monoclinic hafnium oxide, Re on the Hf site, N↑ − N↓ equivalent to 1 μB at q = -2 and 0 μB at q = -3, higher-lying local minimum at q = -2 by DD-r2SCAN (remark: one charge is never the lowest (negative U); such barriers missed their lab check, and real ones can be far lower) -> classical capture barrier from the configuration-coordinate curves (electron capture at charge -2) 0.03 eV, Marcus capture barrier (electron capture at charge -2) 0.02 eV
4H-silicon carbide, Re on the Si site, at the k site of Si, total magnetic moment 2 μ_B for q = +1 and 1 μ_B for q = 0 by HISS (remark: from an extrapolated curve; such barriers missed their lab check, and real ones can be far lower) -> classical capture barrier from the configuration-coordinate curves (electron capture at charge +1) 1.32 eV